When a neutral interstitial H atom in ordered CaIrGe₀.₅Si₀.₅ [P4mm] (supercell of 24 atoms) is calculated with HSE06, the density of states within about 0.4 eV of the Fermi level is 0.345 states/eV per atom.

When Au-site Cd in Y₃Ru₂Au [P4/mmm] (substituted fraction x = 1/4) is calculated with optB86b-vdW, the density of states within about 0.4 eV of the Fermi level is 0.541 states/eV per atom.

When LaPtSi2 [Cmcm] is calculated with r2SCAN+SOC, the density of states within about 0.4 eV of the Fermi level is 0.340 states/eV per atom.

We ran HSE06 on Mg₂Rh₃Ge₂ [R3̄m] and found that its density of states within about 0.4 eV of the Fermi level is 0.343 states/eV per atom.

We ran rev-vdW-DF2 on Pd-site Ta in L12 FePd₃ (substituted fraction x = 1/24) (remark: doubtful: the average over energy may be far from the value at the Fermi level itself, and can even change the other way) and found that its density of states within about 0.4 eV of the Fermi level is 1.015 states/eV per atom and its spin polarisation near the Fermi level is -55.31 %.

When Sc₇Co₂Se₂ [Imm2] is calculated with LDA, the density of states within about 0.4 eV of the Fermi level is 0.903 states/eV per atom.

When AuAg₂In [I4̄m2] is calculated with r2SCAN+D3(BJ), the density of states within about 0.4 eV of the Fermi level is 0.288 states/eV per atom.

When Zr-site Mn (12-fold site) in Zr₅Te₄ [I4/m] (substituted fraction x = 1/15) is calculated with LDA, the density of states within about 0.4 eV of the Fermi level is 0.676 states/eV per atom, the spin polarisation near the Fermi level is -5.50 %, the net spin moment of the cell is 2.939 μB and the largest spin moment on one atom is 3.778 μB.

When neutral interstitial P in Ba₂Pd₆SiP [R3̄m] (supercell of 30 atoms) is calculated with HSE06, the density of states within about 0.4 eV of the Fermi level is 0.270 states/eV per atom.

We ran LDA on a neutral interstitial C atom in Y₃N₂ [R3̄m] (supercell of 35 atoms) and found that its density of states within about 0.4 eV of the Fermi level is 0.539 states/eV per atom.

We ran MS0 on BaSrIrO4 [Cmcm] and found that its density of states within about 0.4 eV of the Fermi level is 0.444 states/eV per atom.

We ran HSE06 on Co-site Ni (14-fold site) in Ru₂RhCo₂Al₅ [P1] (substituted fraction x = 1/6) and found that its density of states within about 0.4 eV of the Fermi level is 0.190 states/eV per atom.

When Zr₆C₄NO [C2/m] is calculated with HSE06, the density of states within about 0.4 eV of the Fermi level is 0.210 states/eV per atom and the energy of mixing from Zr6C5O and Zr6N5O in the C2/m structure is -23.39 meV/atom.

When Au-site Hg (12-fold site) in Au₇Cu₂ [P6̄2m] (substituted fraction x = 1/21) is calculated with r²SCAN, the density of states within about 0.4 eV of the Fermi level is 0.289 states/eV per atom.

We ran LDA on B2 TiRu and found that its density of states within about 0.4 eV of the Fermi level is 0.300 states/eV per atom.

We ran HSE06 on a neutral Ti vacancy in Ti4P3 [I-43d] (28-atom cell) and found that its density of states within about 0.4 eV of the Fermi level is 0.438 states/eV per atom.

We ran HSE06 on Pd₆Au₅Al [Immm] and found that its density of states within about 0.4 eV of the Fermi level is 0.229 states/eV per atom.

When a neutral Se vacancy in Y4SiSeS2 [P2/m] (32-atom cell) is calculated with r2SCAN-L, the density of states within about 0.4 eV of the Fermi level is 0.357 states/eV per atom.

When a neutral Ir monovacancy in Hf₂TaIr [P4/mmm] (supercell of 32 atoms) is calculated with r²SCAN, the density of states within about 0.4 eV of the Fermi level is 0.826 states/eV per atom.

We ran MN15-L on S-site Bi (next to 2 Mo and 1 Nb) in NbMo₃S₃Se₅ [Cm] (substituted fraction x = 1/6) (remark: doubtful: the average over energy may be far from the value at the Fermi level itself, and can even change the other way) and found that its density of states within about 0.4 eV of the Fermi level is 0.249 states/eV per atom.

We ran r2SCAN+rVV10 on Ca9In3N2 [P-3m1] and found that its density of states within about 0.4 eV of the Fermi level is 0.694 states/eV per atom.

We ran r²SCAN on a neutral Ag antisite on the Al site in BaAg₂AlSe₄ [I222] (supercell of 32 atoms) and found that its density of states within about 0.4 eV of the Fermi level is 0.402 states/eV per atom.

When Nb₃S₄ [P6₃/m] is calculated with HSE12, the density of states within about 0.4 eV of the Fermi level is 0.269 states/eV per atom.

When Sb-site Sn in ordered In₀.₅Ga₁.₅NSb [C2] (25% Sn substitution) is calculated with r2SCAN+SOC, the density of states within about 0.4 eV of the Fermi level is 0.216 states/eV per atom.

When Sb substituting for Nb in Nb2C [P-3m1] (1 in 18) is calculated with HISS, the density of states within about 0.4 eV of the Fermi level is 0.239 states/eV per atom.

When a neutral Te vacancy (next to 3 Hf) in a sheet of Hf2TiTe6 (27-atom cell) is calculated with PBEsol, the density of states within about 0.4 eV of the Fermi level is 0.528 states/eV per atom.

When a neutral Ca monovacancy (14-fold site) in Ca₅Zn₂Sb [Fmmm] (supercell of 32 atoms) is calculated with r2SCAN+SOC, the density of states within about 0.4 eV of the Fermi level is 0.799 states/eV per atom.

When Ta₃TiVC₅ [R3m] is calculated with r²SCAN, the density of states within about 0.4 eV of the Fermi level is 0.343 states/eV per atom.

We ran HSE06 on a neutral Au antisite on the In site (site 2 of 2) in Au₁₂AgIn₃ [Amm2] (supercell of 32 atoms) and found that its density of states within about 0.4 eV of the Fermi level is 0.252 states/eV per atom.

When a neutral Zr monovacancy (site 1 of 2) in Zr₄SnC₂Sb [P6̄m2] (supercell of 32 atoms) is calculated with r²SCAN, the density of states within about 0.4 eV of the Fermi level is 0.376 states/eV per atom.

When Mn₂Co₂₁B₆ [Fm3̄m] is calculated with SOGGA11, the density of states within about 0.4 eV of the Fermi level is 1.373 states/eV per atom, the spin polarisation near the Fermi level is -19.31 % and the largest spin moment on one atom is 2.473 μB.

When C-site Ge (site 1 of 2) in ZrTa₄C₃ [P6₃/mmc] (16.7% Ge substitution) is calculated with PBEsol, the density of states within about 0.4 eV of the Fermi level is 0.596 states/eV per atom.